DFT results

- FePt₀.₂₅Pd₀.₇₅ [P4/mmm, tetragonal], random solid solution: DFT-r2SCAN mixing energy -5.6 meV/atom, interaction parameter -0.059 eV per shared site, net spin moment 1.76 μB/atom, density 11.13 g/cm³, volume above Vegard's law 0.1 %